PET-MAD (a learned potential) gives Si migration along the Si⁰–Si²⁺–O path at the Si(111)/SiO2 interface (model A, entry 17, Si–Si = 2.35 Å, ∠Si–O–Si = 135°) an E_f (relative to the atom in c-Si) of 3.50 eV and an energy barrier for the hop of 0.0886 eV.